Crystal & Space group & Functional & Remark & Enthalpy of mixing ΔH_mix from the I4/mmm end members CoPt4Ni4 and CoPd4Ni4 [meV/atom] \\
\hline
CoPdPt3Ni4 & Fmm2 & HSE06 & doubtful: it includes the strain energy of another functional's geometry & -4.991 \\